Calculated properties

DFT-r2SCAN predicts that Sc2InAlN4 [R-3m] (-0.75% biaxial strain in the (0001) plane) has a lattice parameter a of 3.131 Å, a length of lattice vector c of 30.66 Å, a D_calc of 5.506 g/cm³, an average nearest-neighbor distance of 2.190 Å, a shortest N nearest-neighbour distance of 2.128 Å and a distance from N to its farthest first-shell neighbor of 2.283 Å.